Simulation summary

r2SCAN run on amorphous Ga-Zn-O with Ga:Zn = 1:2, H atom (of a hydroxyl; nearest O at 0.993 and 1.67 Å; its O has Ga at 1.88 Å (which has 4 O), Zn at 1.96 Å (4 O)) at interstitial H (charge +1; as a hydroxyl; nearest metals Zn at 2.4 Å, Ga at 2.4 Å, Zn at 2.5 Å, Zn at 2.7 Å and Ga at 2.9 Å) (remark: such values missed their lab check, which had only other elements; a learned potential made the glass) finished: ²H quadrupolar coupling constant (C_Q) = 0.207 MHz, asymmetry parameter η of the electric field gradient tensor = 0.11
a collision-limit estimate on PBE0-D3(BJ) run on gas-phase reaction Pd(PF3)4 → Pd(PF3)3 + PF3 (remark: not checked against measurements; at the collision or kT/h limit) finished: log10 of the upper-bound first-order rate constant (s⁻¹) in the high-pressure limit at 400 °C = 13.1
RPBE-D3//r2SCAN+rVV10 run on WCl5 on F-terminated wurtzite ZnO(10-10), 11.9 F per nm², coverage 0.75 per nm², reacted: split into WOCl4 (with O from the surface, on Zn) and Cl (on Zn), 1 W-Cl bond opened (remark: not checked against measurements; the surface is metastable, as it has a lower form; other products may be lower) finished: ΔE_ads, reactive, from the gas phase (exothermic < 0) = -1.40 eV
r2SCAN on HSE06 geometries run on hexagonal La2O3 (P-3m1), N on O's site next to Zr on La's site, charge +1, spin 1/2, on the O site with 6 La at a mean 2.73 Å, about C1 symmetry, nucleus: La with 7 O at 2.35 to 2.79 Å, 4.85 Å from the atom with the most spin (remark: this charge is never the stable one; the isotropic part lacks core polarization) finished: A_iso(¹³⁹La) = 11.9 MHz, anisotropic ¹³⁹La hyperfine coupling constant b (A∥ = a + 2b) = 1.67 MHz
rev-vdW-DF2//r2SCAN+rVV10 run on β-Si3N4(10-10) with NH2 and NH coverages of 4.5 and 4.5 nm⁻², etch step (*N)2SiF2 + HF(g) → (*N)SiF3 + *NH (HF breaking the Si-N back bond; once the site has reacted with 1 HF), 1.32 nm² supercell (remark: not checked against measurements; other bonds change too) finished: net energy change from non-interacting reactants to product at the preferred site among those tested = -1.06 eV
r2SCAN run on 2H-AlN, substitutional Si on the Al site complexed with substitutional Ge on the Al site (SiAl–GeAl), charge -2, Cs symmetry, atom: the defect's Si, with 4 N as neighbours finished: maximum eigenvalue of the atom's 3×3 on-site Hessian block (all other atoms frozen) = 44.5 eV/Å², on-site force constant along the intermediate principal axis (all other atoms fixed) = 29.5 eV/Å², smallest eigenvalue of the on-site force-constant matrix with all other atoms held fixed = 25.2 eV/Å²
RPBE on r2SCAN+rVV10 geometries run on short-circuited TiN(111)/AlN(0001)/TiN(111) capacitor with a wurtzite film and Ti-terminated electrodes, 8 cation planes thick, rock-salt TiN strained to fit the film, abrupt single-domain model, with 1/3 N removed for each outermost cation at its top interface, at the bottom electrode (remark: the same calculation in r2SCAN+rVV10 missed its lab check; sensitive to spin; includes any change in the interface's bonding) finished: change in electron Schottky barrier height on polarization reversal (P away from minus toward the electrode) = -0.31 eV
optB86b-vdW on r2SCAN geometries run on TiC (Fm-3m, no. 225), substitutional Os on the C site (OsC) (remark: not checked against measurements) finished: solution energy of Os relative to bulk Os and diamond = 6.99 eV
LAK on r2SCAN geometries run on amorphous In-Ga-Zn oxide (In:Ga:Zn = 4:1:1), O atom (bonded to 3 In and 1 Zn; 3.87 Å from the defect) at interstitial H (charge -1; as H on metal; nearest metals In at 1.8 Å, In at 2.1 Å, Zn at 3.0 Å, In at 3.1 Å and In at 3.4 Å) (remark: such values missed their lab check; a learned potential made the glass; usually not the lowest form at this charge) finished: electric quadrupole coupling constant C_Q of the O-17 nucleus = 2.42 MHz
r2SCAN run on non-crystalline In–Ga–Zn oxide with [In]:[Ga]:[Zn] = 1:1:4, O atom (bonded to 4 Zn; 3.14 Å from the defect) at an O vacancy with one H 4.2 Å away (charge -1; as H on metal; the missing O was bonded to 4 Zn; the metals nearest to the vacant site are Zn at 1.5 Å, Zn at 1.7 Å, In at 2.1 Å, Zn at 2.7 Å and Zn at 3.3 Å) (remark: such values missed their lab check; a learned potential made the glass; it may ionize in a larger cell; metals trap two of the electrons, and in HSE06 such forms are almost never as stable as charge +1) finished: electric quadrupole coupling constant C_Q of the O-17 nucleus = -2.33 MHz, asymmetry parameter η of the electric field gradient tensor = 0.65
r2SCAN run on IrSi (Pnma, no. 62), vacancy-mediated Sb diffusion, substitutional on the Si site, paired with a Si vacancy, b < a < c setting (remark: not checked against measurements) finished: solute–vacancy binding energy (positive = attractive) = 0.47 eV
ωB97M-V/SMD//B3LYP-D4 run on Si–N bond cleavage in the silicon nitride cluster model Si(NH2)3-N(SiH3)2 by HF with H3PO4 in aqueous solution, microsolvated by 3 additional H2O, c(preassociated etchant) = 1 mol/L, associative path (remark: this method missed its lab check; no saddle was found, so a constrained structure stands in for it) finished: electronic energy of the fifth transition state relative to the separated reactants (Si-O forms) = -134.5 kJ/mol
r2SCAN molecular dynamics run on clean Al(110) surface after addition of 4.4 O/nm², recoil ejection of O from the surface, one trajectory with 10.63 eV imparted along the outward normal to the topmost atom, O, held to the surface by 2 O-Al bonds, 0.90 nm² surface cell at 0 K finished: magnetisation integrated within the O's atomic spheres at t = 4.87 fs = 0.00 μB, magnetisation integrated within the O's atomic spheres at t = 10.43 fs = 0.00 μB, magnetisation integrated within the O's atomic spheres at t = 16.18 fs = 0.59 μB, magnetisation integrated within the O's atomic spheres at t = 25.02 fs = 1.10 μB, magnetisation integrated within the O's atomic spheres at t = 35.67 fs = 1.15 μB, magnetisation integrated within the O's atomic spheres at t = 48.05 fs = 1.20 μB
DD-RSH-CAM run on Zn4SeS3 (P-43m), Si on Zn's site, an ordered alloy finished: ε(2+/0) − Ev = 2.59 eV, Ec − ε(2+/0) = 1.12 eV
rev-vdW-DF2 run on adsorbate-free Rh(111) surface, ordered monolayer of the thiol C7H8S (R-SH → RS* + ½ H2, R = benzyl), coverage 4.02 molecules nm⁻², 2 per surface cell (remark: this kind of calculation missed its lab check; such tilts were far too large) finished: mean θ_tilt (tail axis to surface normal) = 42 degrees
RPBE//rev-vdW-DF2 run on surface dissociation step RuCl2(CO)2* + * → RuCl(CO)2* + Cl* on Al/Ru-terminated RuAl(110) (remark: this method puts whole depositions too far uphill) finished: reaction energy relative to isolated adsorbed species, without coadsorbate interactions = -0.24 eV
transition-state theory on r2SCAN+rVV10 run on (100)-oriented NiO with a clean surface, etch step CCl4(g) → CCl3 (on 2 Ni) + Cl (on 1 Ni), where the CCl3 is held only through its Cl, with no bond from its C to the surface (CCl4 breaking its C-Cl bond), surface unit cell of 1.38 nm² (remark: not checked against measurements; a spin crossing wasn't calculated; no Hubbard U) finished: log10 of the rate per vacant site in s⁻¹ for barrier crossing from the gas phase, 1 Torr and 250 °C = 4.1, log10 of the rate per vacant site in s⁻¹ for barrier crossing from the gas phase, 1 Torr and 600 °C = 3.6, log10 k_ads→TS (s⁻¹) at 25 °C, adsorbed state as reactant = 3.4, log10 k_ads→TS (s⁻¹) at 250 °C, adsorbed state as reactant = 7.7, log10 k_ads→TS (s⁻¹) at 600 °C, adsorbed state as reactant = 10.1
r2SCAN+rVV10 run on low-cristobalite SiO2(101) (single-silanol coverage: 4.9 nm⁻²), band of the bend of OH bonded to Si (mixed with the Si-O stretch of OH bonded to Si; the lower in wavenumber of 2 such; one mode per cell) at the reacting site before the step O-SiMe3* + AlMe2(OiPr) → O-AlMe(OiPr)* + SiMe4 (earlier: SiMe3(NMe2) binds at O-H and loses NMe2 as HNMe2), 1.6 nm² supercell finished: relative weight of the specified vibration in the band = 37 %
r2SCAN+rVV10 run on non-crystalline Zn2SiO4, reaction Zn-O + CH3OH → Zn-OCH3 + H-O of one molecule with one Zn-O bond, at a representative 2.01 Å Zn–O bond, with the attacked Zn coordinated by 4 O, and the leaving O by 1 Si and 3 Zn at 95°, 123° and 135° to that bond (remark: a learned potential made the glass; other bonds change too; includes a lasting rearrangement of the glass) finished: ΔE_ZPE (free gas + empty glass → pre-reactive complex) = 0.12 eV, zero-point energy (ZPE) contribution to the transition state energy, referenced to the isolated molecule and the empty glass = -0.01 eV, reaction-energy zero-point correction ΔZPE (free gas and pristine glass as reference) = 0.10 eV
binary-encounter-Bethe (BEB) theory on G0W0 levels//ωB97X-D3(BJ) run on gaseous NMe3, name: trimethylamine (remark: not checked against measurements) finished: Maxwell-averaged electron ionisation rate coefficient ⟨σv⟩ at Te = 2 eV = 3e-16 m³/s, Maxwell-averaged electron ionisation rate coefficient ⟨σv⟩ at Te = 3 eV = 2.2e-15 m³/s, Maxwell-averaged electron ionisation rate coefficient ⟨σv⟩ at Te = 5 eV = 1.4e-14 m³/s, Maxwell-averaged electron ionisation rate coefficient ⟨σv⟩ at Te = 10 eV = 7.8e-14 m³/s
ωB97M-V/SMD//B3LYP-D4 run on third transition state in the aqueous cleavage of the Si-H bond of SiH2(NH2)-H (a cluster model of hydrogen-rich nitride or polysilazane) by HF2⁻, 3 further explicit waters, etchant at 1 mol/L, associative path; at this point: Si-H breaks finished: WBI(Si–H_leaving) = 0.15, intrinsic atomic orbital partial charge on the central silicon atom = 1.37 e, IAO charge on the leaving H = -0.52 e
r2SCAN run on MoSi2 (I4/mmm, no. 139), interstitial P diffusion, via a kick-out step in which P replaces a lattice Si atom (remark: not checked against measurements) finished: activation energy for migration along [001] neglecting zero-point energy = 1.28 eV, ZPE-corrected diffusion barrier along [001] = 1.26 eV
PBEsol + Kubo-Greenwood run on CoSi2 (Fm-3m, no. 225), C atoms dispersed at random in the lattice interstices, 12.1 per 100 lattice sites, begun on the site that a DFT search chose, begun with parallel moments, atoms at rest, averaged over directions, two spin channels in parallel (remark: not checked against measurements; the interstitials may not be on their most stable site; another site could change it twofold or more; many defects may have changed form on relaxing; some light atoms bonded to each other; not fully relaxed) finished: residual resistivity ρ0 = 142 uOhm cm, ratio of residual resistivity ρ0 to defect content = 12 μΩ cm per % of sites
DD-PBE0 on HSE06 geometries run on monoclinic ZrO2 (P21/c), Pt on Zr's site, charge +2, spin 1, about C1 symmetry, nucleus: Pt with 6 O at 1.93 to 1.98 Å, part of the defect, 1.96 Å from the atom with the most spin (remark: transition-metal guests' couplings missed their lab check; a lower, rearranged state exists; the orbital term is left out, and may be large) finished: ¹⁹⁵Pt dipolar hyperfine constant A_dip (A∥ = A_iso + 2A_dip) = -78.6 MHz
r2SCAN ΔSCF run on amorphous In-Ga-Zn oxide (In:Ga:Zn = 5:1:3), defect-free (remark: such values missed their lab check; a learned potential made the glass) finished: mean over 6 quenched samples of the change in the mean EB(O 1s) − EB(Ga 2p) relative to crystalline β-Ga2O3 = -0.39 eV, minimum over 6 quenched samples of the shift in mean BE(O 1s) − BE(Ga 2p) from crystalline β-Ga2O3 = -0.59 eV, shift of the mean BE(O 1s) − BE(Ga 2p) versus crystalline β-Ga2O3, maximum over 6 quenched samples = -0.25 eV, 1σ spread of the change in the mean binding energy difference (O 1s − Ga 2p) across 6 quenched samples = 0.12 eV, Δ(mean ΔBE O 1s − In 3d) vs crystalline In2O3, mean of 6 quenched samples = 0.01 eV, lowest shift among 6 quenched samples in the mean O 1s minus In 3d binding-energy difference, referenced to crystalline In2O3 = -0.05 eV
r2SCAN-D4//ωB97X-D3(BJ) run on the gas-phase ligand exchange TaHF4 + AlH3 → TaH2F3 + AlH2F (remark: not checked against measurements) finished: molar reaction enthalpy ΔrH at T = 298 K = 3.4 kJ/mol
HSE06 run on HfSiO4 (I41/amd, no. 141), antisite Si on the Hf sublattice complexed with antisite Si on the Hf sublattice (SiHf–SiHf), charge +2, spin 1, about C1 symmetry, nucleus: Si with 4 O at 1.60 to 1.71 Å, part of the defect, 7.06 Å from the atom with the most spin (remark: the isotropic part lacks core polarization) finished: ²⁹Si HFC Axx (principal value of smallest magnitude) = 0.04 MHz, ²⁹Si A-tensor principal component of second-largest magnitude = 0.07 MHz, ²⁹Si A-tensor eigenvalue of greatest magnitude = -0.11 MHz
RPBE//rev-vdW-DF2 run on reaction Al(CH3)3I* + Cu* → Al(CH3)2I* + Cu(CH3)* on Cu(111) (remark: this method puts whole depositions too far uphill; an adsorbate has partly split) finished: reaction energy relative to isolated adsorbed species, without coadsorbate interactions = -0.43 eV
binary-encounter-Bethe (BEB) theory on G0W0 levels//ωB97X-D3(BJ) run on gaseous BCl2(OSiMe3), name: dichloro(trimethylsiloxy)borane (remark: not checked against measurements) finished: total ionisation cross section σ_ion for 12 eV electrons = 0.217 Å², total ionisation cross section σ_ion for 15 eV electrons = 2.27 Å², total ionisation cross section σ_ion for 20 eV electrons = 7.56 Å², total ionisation cross section σ_ion for 30 eV electrons = 15.0 Å², total ionisation cross section σ_ion for 50 eV electrons = 21.1 Å², total ionisation cross section σ_ion for 70 eV electrons = 22.2 Å²
transition-state theory on PBEsol with r2SCAN+rVV10's prefactor run on isolated Au_ad on Ag(111) (biaxial tension, ε = 1.5%) (remark: not checked against measurements; only a scale, as the barrier is under 3 kT) finished: site-to-site jump frequency per path along the easiest direction at 100 °C = 6.4e+10 s⁻¹, site-to-site jump frequency per path along the easiest direction at 250 °C = 1.5e+11 s⁻¹, site-to-site jump frequency per path along the easiest direction at 400 °C = 2.4e+11 s⁻¹
r2SCAN+rVV10//rev-vdW-DF2 run on the reaction Al(CH3)3* → Al(CH3)2* + CH3* on Al-terminated θ-CuAl2(001) precovered with 6.8 I per nm², 1.46 nm² cell (remark: the same calculation in rev-vdW-DF2 missed its lab check on clean surfaces' barriers; the surface itself rearranges; the layer rearranges into a higher form than its reference, and a lower one may exist; only an estimate, as no saddle converged) finished: reaction barrier measured from the adsorbed reactant = 0.88 eV, reverse Ea relative to isolated adsorbed products = 1.14 eV
r2SCAN+rVV10 on rescaled r2SCAN geometries run on RuTi (Pm-3m, no. 221), one N atom captured by the Ru monovacancy, N adjacent to 1 Ru and 4 Ti, including the cost of creating the Ru vacancy, relative to gas-phase N2 and pure ruthenium (remark: not checked against measurements) finished: solution energy E_sol excluding zero-point energy = 0.91 eV, zero-point-corrected dissolution energy (zero-point term from r²SCAN) = 0.94 eV